Calculated properties

According to G0W0 with spin-orbit coupling, SnIn2ZnP4 in I-42m, no. 121 has a calculated band gap of 1.51 eV.
According to rev-vdW-DF2, FeSbSe in P21/c has a density of 7.86 g/cm³ and an energy above competing phases of -79 meV/atom. As measured, it has a density of 7.65 g/cm³ (arsenopyrite type, 298 K, X-ray density).